Computed values

an isolated pair of neutral B and Sc atoms, lowest electronic state found, relative to the separate atoms / scalar-relativistic MP2 (remark: not checked against measurements) / interaction energy (0.35 Å apart): 714.3 eV / interaction energy (0.4 Å apart): 512.6 eV / interaction energy (0.45 Å apart): 380.9 eV / interaction energy (0.5 Å apart): 290.9 eV / interaction energy (0.6 Å apart): 175.5 eV / interaction energy (0.7 Å apart): 104.2 eV
Hf(NMe2)4 adsorbed on fluorinated monoclinic ZrO2(-111), with 18.0 F per nm², coverage 0.75 per nm², intact / HSE06-D3//r²SCAN+rVV10 (remark: not checked against measurements; the surface is metastable, as it has a lower form; a bond of the surface opens) / adsorption energy (negative if bound): -2.45 eV
the reaction Rh(acac)2* + H* → Rh(acac)* + Hacac* on Al/Rh-terminated RhAl(110), Hacac: acetylacetone (enol), acac: acetylacetonate / rev-vdW-DF2 (remark: this method missed its lab check; the barrier may be far too high, as the path may not begin at the reactant's lowest pose; only an estimate, as no saddle converged) / activation barrier from the separately adsorbed reactants: 1.63 eV
reaction Ru(cymene)(chd)* → Ru(chd)* + cymene* on Ru(10-15), chd: 1,3-cyclohexadiene, cymene: p-cymene / harmonic transition-state theory on rev-vdW-DF2 (remark: this method missed its lab check on barriers; the barrier may be far too high, as the path may not begin at the reactant's lowest pose) / log10 of the forward rate constant in s⁻¹ (200 °C): 2.6 / log10 of the forward rate constant in s⁻¹ (300 °C): 4.4 / log10 of the forward rate constant in s⁻¹ (400 °C): 5.6 / log10 of the backward rate constant in s⁻¹ (300 °C, per site at unit coverages): -0.6 / log10 of the reaction probability per collision from the gas (300 °C): 0.0
Si(001)-(2×1), bare except at the reaction site, reaction SbH* → Sb* + H* (decomposition of an adsorbed fragment; the group's H moves to a surface Si atom that is two bonds from its site) bridging the two atoms of one dimer (Si and Si), periodic surface cell, 2.36 nm² / r²SCAN+rVV10 / H-Si distance at the transition state (a bond that the reaction forms): 1.70 Å / Sb-H distance at the transition state (a bond that the reaction breaks): 2.24 Å / lower bound on the transition state's imaginary frequency: 529 cm-1
a-Al2O3 with a surface OH coverage of 7.2 per nm², reaction CF3C2H4SH → C3H4F3S* + H* (by S-H scission), 1.11 nm² supercell, gas pressure 10 Pa / transition-state theory on optB88-vdW//r²SCAN+rVV10 (remark: r2SCAN+rVV10 missed its lab check on sticking probabilities; a lower path may exist; one patch of a glass that a learned potential made; the product can fall back, so it assumes a further step that takes 1 s; the slab has a lower form; with estimated vibrations) / log10 of the net rate per site in s⁻¹, ignoring competing reactions (150 °C): -7.9 / log10 of the net rate per site in s⁻¹, ignoring competing reactions (250 °C): -9.2 / log10 of the net rate per site in s⁻¹, ignoring competing reactions (350 °C): -10.2 / log10 of the net rate per site in s⁻¹, ignoring competing reactions (450 °C): -10.8
otherwise H-saturated Ge(110), reaction SiH2Cl* → SiH* + HCl(g) (elimination from an adsorbed fragment; the group's Cl leaves with one of its own H atoms) at two bonded surface atoms (Ge-SiH2Cl and Ge-H), periodic surface cell, 1.36 nm² / ωB97M-V//r²SCAN+rVV10 (remark: not checked against measurements) / activation barrier: 3.21 eV / reverse barrier (from the adsorbed products): 0.37 eV / overall barrier (largest rise from any state to a later one, desorption included): 3.21 eV
4H-silicon carbide (P6_3mc), H_i-Si_C, 4H polytype, charge +1, on the C site with 4 Si at 1.89 Å, atom: Si with 1 H at 1.48 Å and 4 Si at 2.16 to 2.25 Å, part of the defect / r²SCAN ΔSCF (remark: such values missed their lab check; the frozen core may make Si's shifts 10 to 20% too large) / core-level Si 2p binding-energy shift (relative to the mean over Si's sites in the perfect crystal): -1.37 eV / initial-state part of the Si 2p shift (relative to the mean over Si's sites in the perfect crystal): -1.11 eV / final-state (screening) part of the Si 2p shift (relative to the mean over Si's sites in the perfect crystal): -0.26 eV
aqueous oxidation of the Si-Si bond of SiH3-SiH3 (a cluster model of silicon) by H2O2 with F⁻, 3 additional explicit water molecules, 1 M preassociated etchant, stepwise oxidation / ωB97M-V/SMD//B3LYP-D4 (remark: this method missed its lab check) / gas-phase electronic part of the Gibbs energy barrier at 25 °C: -0.7 kJ/mol / continuum solvation part of the Gibbs energy barrier at 25 °C: 62.1 kJ/mol / zero-point part of the Gibbs energy barrier at 25 °C: -5.5 kJ/mol / thermal enthalpy part of the Gibbs energy barrier at 25 °C: 0.9 kJ/mol / entropic (-TΔS) part of the Gibbs energy barrier at 25 °C: 44.6 kJ/mol
Pca2_1 ZrO2:(Y,Sc) with 3.12% Y and 3.12% Sc on the cation sublattice and 1.56% charge-compensating V_O on the O sublattice, fully relaxed, single Zr30YScO63 SQS / DFT-PBEsol (remark: not checked against measurements) / Hill bulk modulus: 204 GPa / Hill shear modulus: 96 GPa
amorphous Ga-Zn oxide (Ga:Zn = 1:1), O atom (bonded to 1 Ga and 2 Zn; 2.51 Å from the defect) at interstitial H (charge +1; as a hydroxyl; nearest metals Zn at 2.3 Å, Zn at 2.4 Å, Zn at 2.5 Å, Zn at 2.8 Å and Zn at 3.2 Å) / LAK on r²SCAN geometries (remark: such values missed their lab check; a learned potential made the glass; the sign means little, as η is near 1) / quadrupole coupling C_Q of ¹⁷O: -4.02 MHz
Ti-O bond breaking by HF(aq) plus H3O⁺(aq) in TiO2 modeled as a TiF3-OTi(OH)3 cluster, 3 extra explicit H2O, [preassociated etchant] = 1 M, via initial coordination of the entering group to the metal / ωB97M-V/C-PCM//B3LYP-D4 (remark: this method missed its lab check; the change with temperature is unreliable; the metal has fewer neighbors than in many solids, so may react far more easily than its film; the metal may hold too few waters; ωB97M-V's barriers on metals are below measured ones; forms with a further bridge, which can be much lower, were left out) / log10 of the Eyring rate per bond in s⁻¹ (80 °C, 1 mol/L of preassociated etchant): 6.4
a-HfO2 with a surface OH coverage of 6.7 per nm², tetrakis(dimethylamido)zirconium adsorbed, simulation cell cross-section 1.19 nm² / rev-vdW-DF2//r²SCAN+rVV10 (remark: not checked against measurements; one patch of a glass that a learned potential made) / molecular adsorption energy (negative if bound): -0.87 eV
breakdown of CHCO already adsorbed on nickel (111) into CH* and CO* / rev-vdW-DF2 / C-C distance in the transition state (breaking bond): 1.80 Å / magnitude of the transition state's imaginary frequency (rigid slab): 301 cm-1 / net Bader charge on the adsorbate in the transition state: -0.68 e / zero-point correction to the forward barrier: -0.04 eV
the aqueous cleavage of the Ge-H bond of GeH(GeH3)2-H (a cluster model of germanium) by OH⁻, 1 further explicit water, etchant at 1 mol/L, direct path with no adduct / r²SCAN-D4/SMD//B3LYP-D4 (remark: this method missed its lab check; the change with temperature is unreliable; with so few waters the separated reactants lie too high, so the etchant seems too reactive; ωB97M-V's barriers for Ge and SiGe are far above those from measured etch rates) / log10 of the Eyring rate per bond in s⁻¹ (80 °C, 1 mol/L of etchant): -2.7
gas-phase reaction ZnCl(OiPr) → ZnCl(OH) + propene / ωB97M-V//PBE0-D3(BJ) (remark: not checked against measurements) / reaction enthalpy at 298 K: 56.5 kJ/mol / Gibbs energy of reaction at 298 K and 1 bar: 5 kJ/mol / Gibbs energy of reaction at 500 K and 1 bar: -31 kJ/mol / Gibbs energy of reaction at 700 K and 1 bar: -68 kJ/mol